DFT results

- alpha-cesium hydrogen fluoride [#140]: r²SCAN mean energy of the filled cesium p states -4.30 eV
- CsMg2F5 [#74]: r²SCAN mean energy of the filled cesium p states -4.57 eV, offset of the lower fluorine p-band edge above the upper cesium p-band edge 0.72 eV